4H-SiC [P6₃mc, no. 186], B_Si–B_Si pair, 4H polytype, charge 0, C1 symmetry, local vibrational mode: the 2nd highest of 4, mostly of atoms other than the defect's B and B, in a phonon gap by r2SCAN (remark: its lab check passed, but had no case like this) => isotopic shift of the harmonic frequency on replacing both ¹¹B atoms of the defect with ¹⁰B 0.7 cm⁻¹